We ran transition-state theory on ωB97M-V//r2SCAN+rVV10 on the reaction O-H* + SiH3(nBu) → O-SiH2(nBu)* + H2 (SiH3(nBu) = butylsilane) on SiOCH, modeled as methylated amorphous SiO2 with 2.8 Si-CH3 and 1.4 OH per nm² (1.45 nm² surface unit cell, gas-phase pressure of 10 Pa) (remark: not checked against measurements; one patch of a glass that a learned potential made; the slab may have a lower form) and found that its common logarithm of k_des in s⁻¹ for the volatile product at 250 °C is 12.8.